Q: What does PBEsol give for a rhodium adatom on molybdenum (100)?
A: The energy change on exchange with a top-layer atom is -0.169 eV.

Task: estimate the r2SCAN+rVV10 result for a single Ru adatom on the Cu(100) surface whose outermost layer is one-quarter Ta (remark: the adatom is metastable, as it's lower once it enters or rearranges the surface; the adatom is partly embedded, or the surface buckles under it; probably depends on the cell's size; the added element's arrangement is assumed).
Answer: energy change on exchange with a top-layer atom -0.571 eV

Q: What does r2SCAN+rVV10 give for a single Ru adatom on the Ta(110) surface whose outermost layer is one-quarter In (remark: the added element's arrangement is assumed)?
A: The energy change on exchange with a top-layer atom is -1.203 eV.